Computed values

- YSc4Sb5 (Immm): r2SCAN+rVV10 mean atoms-in-molecules (AIM) basin volume for Y 16.1 Å^3, mean atoms-in-molecules (AIM) basin volume for Sc 12.4 Å^3, mean atoms-in-molecules (AIM) basin volume for Sb 39.0 Å^3
- BaY2O2 (I4/mmm): r2SCAN+rVV10 mean atoms-in-molecules (AIM) basin volume for Ba 42.9 Å^3, mean atoms-in-molecules (AIM) basin volume for Y 34.4 Å^3, mean atoms-in-molecules (AIM) basin volume for O 16.1 Å^3
- Th2Ga2Te (R-3m): r2SCAN+rVV10 mean atoms-in-molecules (AIM) basin volume for Th 25.8 Å^3, mean atoms-in-molecules (AIM) basin volume for Ga 20.5 Å^3, mean atoms-in-molecules (AIM) basin volume for Te 36.8 Å^3
- C6H3Ag2ClO4S (P21/c): r2SCAN+rVV10 mean atoms-in-molecules (AIM) basin volume for Ag 18.8 Å^3, mean atoms-in-molecules (AIM) basin volume for H 5.8 Å^3, mean atoms-in-molecules (AIM) basin volume for C 9.7 Å^3, mean atoms-in-molecules (AIM) basin volume for O 13.5 Å^3, mean atoms-in-molecules (AIM) basin volume for S 5.1 Å^3, mean atoms-in-molecules (AIM) basin volume for Cl 31.6 Å^3
- SrPtIn4 (Pmma): r2SCAN meta-GGA mean atoms-in-molecules (AIM) basin volume for Sr 20.6 Å^3, mean atoms-in-molecules (AIM) basin volume for Pt 25.8 Å^3, mean atoms-in-molecules (AIM) basin volume for In 25.6 Å^3
- Li3Y2PuTe6 (C2/m): r2SCAN+rVV10 mean atoms-in-molecules (AIM) basin volume for Li 4.3 Å^3, mean atoms-in-molecules (AIM) basin volume for Y 16.3 Å^3, mean atoms-in-molecules (AIM) basin volume for Pu 22.8 Å^3, mean atoms-in-molecules (AIM) basin volume for Te 46.3 Å^3
- CuInHfS3 (P21/m): r2SCAN meta-GGA mean atoms-in-molecules (AIM) basin volume for Cu 12.1 Å^3, mean atoms-in-molecules (AIM) basin volume for In 27.9 Å^3, mean atoms-in-molecules (AIM) basin volume for Hf 12.2 Å^3, mean atoms-in-molecules (AIM) basin volume for S 26.3 Å^3
- MgIn15Sn4 (P4/mmm): r2SCAN meta-GGA mean atoms-in-molecules (AIM) basin volume for Mg 8.7 Å^3, mean atoms-in-molecules (AIM) basin volume for In 26.7 Å^3, mean atoms-in-molecules (AIM) basin volume for Sn 28.9 Å^3
- Gd2CoGe2 (C2/m): r2SCAN meta-GGA mean atoms-in-molecules (AIM) basin volume for Gd 19.2 Å^3, mean atoms-in-molecules (AIM) basin volume for Co 15.7 Å^3, mean atoms-in-molecules (AIM) basin volume for Ge 24.0 Å^3
- Y3Ga3Si (Imm2): r2SCAN meta-GGA mean atoms-in-molecules (AIM) basin volume for Y 17.5 Å^3, mean atoms-in-molecules (AIM) basin volume for Ga 25.9 Å^3, mean atoms-in-molecules (AIM) basin volume for Si 24.2 Å^3
- Cs2Sr3Cl8 (C2/m): r2SCAN+rVV10 mean atoms-in-molecules (AIM) basin volume for Cs 39.0 Å^3, mean atoms-in-molecules (AIM) basin volume for Sr 19.0 Å^3, mean atoms-in-molecules (AIM) basin volume for Cl 38.0 Å^3
- PdV4S8 (I-4m2): r2SCAN meta-GGA mean atoms-in-molecules (AIM) basin volume for Pd 18.0 Å^3, mean atoms-in-molecules (AIM) basin volume for V 9.2 Å^3, mean atoms-in-molecules (AIM) basin volume for S 21.9 Å^3